compound  space group  case  theory  remark  result
TiN  Fm-3m, cubic  N termination of the (111) surface, unreconstructed surface  r²SCAN+rVV10 on rescaled PBEsol geometries  not checked against measurements  specific surface energy (chemical potentials midway between the pure elements' limits) 3.54 J/m²
the gas-phase dissociation CCl3I → CCl2I + Cl  -  -  PBE0-D3(BJ)//ωB97X-D3(BJ)  not checked against measurements  0 K bond dissociation energy 2.75 eV
unfunctionalized Cu<sub>2</sub>O(111)  -  ordered monolayer of the sulfonic acid C6H6O3S (R-SO3H → RSO3* + H*, R = phenyl, H* on a surface anion)  r²SCAN+rVV10 on rev-vdW-DF2 geometries  this kind of calculation missed its lab check; a non-stoichiometric surface may be more stable; at one density or more, not every molecule is bonded to the surface; at one density or more, protons moved, so the layer isn't quite the equation's product; at one density or more, includes a rearrangement of the surface  surface coverage giving the lowest energy per molecule, out of 3.23 and 4.84 3.23 molecules/nm²
missing O atom near the interface of Al<sub>2</sub>O<sub>3</sub> with 4H-SiC(0001)  -  C-face (000-1) 4H-SiC/a-Al<sub>2</sub>O<sub>3</sub> interface 2, site 1.8 Å into the Al<sub>2</sub>O<sub>3</sub>, bonded to 3 Al  HSE06 hybrid DFT  one site in one model; shallow levels aren't counted; includes a wider rearrangement of the stack; a lower structure may be missing  stable charge state at the VBM of 4H-SiC 2 e; stable charge state at the CBM of 4H-SiC -2 e
amorphous InGaZnO<sub>4</sub> quenched at 3 K/ps  -  Ga atom (neighbours O at 1.84, 1.84, 1.86 and 1.90 Å; nearest metal Zn at 3.08 Å; 3.13 Å from the defect) at an O vacancy (charge +2; the missing O was bonded to 1 Ga and 2 Zn; nearest metals Ga at 2.0 Å, Zn at 2.1 Å, Zn at 2.7 Å, Ga at 3.1 Å and Ga at 3.1 Å)  r2SCAN meta-GGA  not checked against measurements; a learned potential made the glass; the structure isn't a minimum in HSE06; includes a lasting rearrangement of the glass; without the cell's charged background, about 0.2 eV higher per unit of positive charge; with the core hole its sign may differ  initial-state Ga 1s core-level shift (CLS) from the mean Ga binding energy in the defect-free film -0.42 eV; ΔE<sub>B</sub>(Ga 1s, initial state) with respect to the same site in the defect-free cell -0.47 eV
monoclinic (P21/c) ZrO2 with Al on 12.5% of the cation sites, Ge on 6.25% of the cation sites and compensating vacancies on 3.12% of the O sites  -  stress-free, one quasi-random Zr26Al4Ge2O62 cell  HSE06 hybrid DFT  not checked against measurements  one third of the trace of the optical dielectric tensor 4.26
amorphous Si3N4 with 4.3 NH2 and 4.3 NH per nm², carrying the product of Mo(cht)(CO)3 → Mo(cht)(CO)2* + CO  -  H2 adsorbed, 1.16 nm² cell  optB88-vdW//r²SCAN+rVV10  not checked against measurements; one patch of a glass that a learned potential made; the slab has a lower form  molecular adsorption energy (negative if bound) -0.10 eV
polar orthorhombic (Pca21) Hf0.5Zr0.5O2 with Gd on 6.25% of the cation sites, Si on 3.12% of the cation sites and compensating vacancies on 1.56% of the O sites  -  stress-free, one quasi-random Zr15Hf14Gd2SiO63 cell  r²SCAN+rVV10  -  ECN(Gd) 6.7; mean bond length at Gd sites 2.292 Å; ECN(Hf) 6.5; mean bond length at Hf sites 2.125 Å; ECN(Zr) 6.5; mean bond length at Zr sites 2.140 Å
BBB on the Al/Co-terminated (110) surface of CoAl  -  -  rev-vdW-DF2  -  minimum adsorbate–surface B–Co distance 1.88 Å; minimum adsorbate–surface B–Al distance 2.44 Å; d(B–B) in the adsorbate 1.60 Å
reaction SOCl(g) + e⁻ → SO⁻(g) + Cl(g)  -  -  r²SCAN-D4//ωB97X-D3(BJ)  not checked against measurements  thermochemical onset at 0 K 1.47 eV
amorphous HfO<sub>2</sub> surface bearing 6.7 OH groups per nm²  -  HfCl4 adsorbed on a full inhibitor layer of HCOOH (bound by HCOOH + OH* → CHO2* + H2O; 6.7 per nm²), less one molecule per cell,, A = 1.19 nm² per cell  r²SCAN+rVV10  one patch of a glass that a learned potential made  closest Hf···O contact, Hf of the molecule to O of an inhibitor 2.17 Å; precursor Hf height relative to the top of the undisturbed layer (highest heavy atom) 2.1 Å; adsorbate net charge from Bader analysis -0.05 e
bare Ru(0001) versus methylated amorphous SiO2 (a model of SiOCH), with 2.8 Si-CH3 and 1.4 OH per nm²  -  initial uptake of tricarbonyl(2,3-dimethylbutadiene)ruthenium after the inhibitor acetic acid (100 Pa; a full layer wherever it stays), precursor at 10 Pa  transition-state theory on r²SCAN+rVV10 (no better than guessing on published processes)  this method missed its lab check on sticking probabilities; first steps on ideal surfaces, not a film's selectivity; one patch of a glass that a learned potential made; the slab may have a lower form; this approach missed its lab check on selectivity; uptake on Ru(0001) is rough; uptake on SiOCH may be too high  log10 of the ratio of the uptake rate on Ru(0001) to that on SiOCH at 150 °C -11.8; log10 of the ratio of the uptake rate on Ru(0001) to that on SiOCH at 250 °C -9.8; log10 of the ratio of the uptake rate on Ru(0001) to that on SiOCH at 350 °C -8.4
monolayer H-WTe2 on a polar monolayer of α-In2Se3  -  2×2 on √3×√3 cells, rotated by 30°, the polar layer strained to fit, the polar layer's dipole towards H-WTe2, which lies on its fourfold side  rev-vdW-DF2  not checked against measurements  layer-layer binding energy 15.23 meV Å⁻²; interlayer spacing d (between the facing atomic planes) 3.570 Å; electrostatic potential jump across the slab, top minus bottom vacuum 1.263 V
amorphous Ga-Zn oxide (Ga:Zn = 2:1)  -  O vacancy (charge +1; the missing O was bonded to 2 Ga and 2 Zn; nearest metals Ga at 2.2 Å, Ga at 2.3 Å, Zn at 2.4 Å, Zn at 2.6 Å and Ga at 3.5 Å)  LAK on r²SCAN geometries  not checked against measurements; a learned potential made the glass; this form is never the stable one in HSE06  overall ESR hyperfine broadening from In, Ga and H nuclei (standard deviation σ) 90.0 mT; RMS field spread σ<sub>B</sub> of the whole In, Ga and H EPR hyperfine pattern about its center of gravity (largest single-nucleus contribution excluded) 2.5 mT; fractional spin participation ratio in a supercell of approximately 170 atoms 0.034
the aqueous reaction HF + Si(OH)3(OSi(OH)3) → SiF(OH)3 + Si(OH)4  -  undissociated molecules at 1 mol/L in pure water, no explicit solvent  DLPNO-CCSD(T)/CBS//B3LYP-D4 plus ωB97M-V/SMD solvation  checked against only a few measurements; the continuum hydrates HF too weakly  Gibbs free energy change for the reaction at 25 °C -33.4 kJ mol⁻¹
B20 RhSi  P213  -  r2SCAN meta-GGA  not checked against measurements  spin-summed Fermi surface area 4.00 Å⁻²; mean Fermi velocity v<sub>F</sub> 3.32 ×10⁵ m/s; electronic density of states at the Fermi energy, N(E<sub>F</sub>) 0.125 states/(eV atom)
hydroxylated α-Al<sub>2</sub>O<sub>3</sub>(0001) surface with 15.3 bridging OH groups per nm²  -  O atom (in F4HMoO; bonded to H and Mo; accepting 2 H bonds from O) of the adsorbed product of the step O-MoF5* + H2O → O-MoF4(OH)* + HF (earlier: MoF6 binds at O-H and loses F as HF), adsorbate coverage of 0.73 per nm²  r²SCAN ΔSCF on r²SCAN+rVV10 geometries  its lab check passed, but had no case like this; the product may have lower forms  initial-state term of ΔE<sub>B</sub>(O 1s) relative to the substrate line 2.61 eV
CH4 adsorbed on N-terminated ε-TaN(10-11)  -  -  rev-vdW-DF2  this method missed its lab check on binding energies  G<sub>ads</sub> (harmonic), 10 Pa, 200 °C 0.55 eV; G<sub>ads</sub> (harmonic), 10 Pa, 300 °C 0.74 eV; G<sub>ads</sub> (harmonic), 10 Pa, 400 °C 0.94 eV
hexagonal Laves phase WBe<sub>2</sub>  -  r²SCAN geometry  LAK  -  resistivity–mean free path product for transport along a, constant-λ approximation 24.3 ×10⁻¹⁶ Ω m²; product of bulk resistivity and electron mean free path for current along c, with constant mean free path 14.4 ×10⁻¹⁶ Ω m²; resistivity times electron mean free path (same λ for all states, from the directional mean of the conductivity) 19.8 ×10⁻¹⁶ Ω m²
Mo(NH)I<sub>3</sub>* decomposition to Mo(NH)I<sub>2</sub>* + I* over Mo/N-terminated β-Mo<sub>2</sub>N(001)  -  -  r²SCAN+rVV10//rev-vdW-DF2  the same calculation in rev-vdW-DF2 missed its lab check; the program warned about an electronic state  E<sub>a</sub> from the adsorbed reactant 0.00 eV
cubic diamond (C)  -  Cu substitutional, spin magnetic moments of 2 and 3 μB in charge states +1 and 0, respectively  HISS  the spin is unsure; such values missed their lab check  emission FWHM at 0 K for electron capture in charge state +1 0.21 eV; free-to-bound emission linewidth at 0 K (hole capture in charge state 0) 0.21 eV
AbC/AcB structure of antiparallel (AP) bilayer SnS<sub>2</sub>  -  biaxial strain of -2%, stacking sequence read from the bottom up, capital letters denote anions  DFT-LDA  not checked against measurements  interlayer spacing d (between the facing atomic planes) 2.832 Å; change in electrostatic potential from the bottom vacuum to the top vacuum 13.8 mV; ω<sub>shear</sub> (rigid layers) 21.3 cm-1; rigid-layer LBM frequency 33.4 cm-1; interlayer electrostatic potential difference (top minus bottom, averaged over each layer's atoms) 15.7 mV
shorted capacitor of (0001)-oriented wurtzite-type AlN with (001)-oriented, SrO-terminated SrNbO<sub>3</sub> electrodes  -  8 cation monolayers, cubic SrNbO<sub>3</sub> perovskite epitaxially strained to the film, atomically sharp interfaces, single domain  spin-polarized r²SCAN+rVV10 on geometries relaxed without spin  the same calculation in HSE06 missed its lab check; the electrode is strained by up to 5.7%; an electrode reconstructed; sensitive to spin  n-type Schottky barrier with polarisation pointing away from the interface 3.83 eV; electron Schottky barrier height with polarization pointing toward the interface 0.46 eV; hole Schottky barrier height with polarization pointing away from the interface 1.00 eV; φ<sub>Bp</sub> at the interface where P points from the film into the electrode 4.36 eV
the gas-phase dissociation ZnCpEt⁺ (rearranged) → ZnCp⁺ + C2H5  -  -  ωB97M-V//ωB97X-D3(BJ)  not checked against measurements  dissociation energy at 0 K 2.16 eV